{"formula": "ZnCdRh₄O₈", "sg": "F4̄3m", "xc": "LDA", "remark": "doubtful: it includes the strain energy of another functional's geometry", "mixing energy relative to ZnRh₂O₄ and CdRh₂O₄ in the Fd3̄m structure [meV atom⁻¹]": 14.45}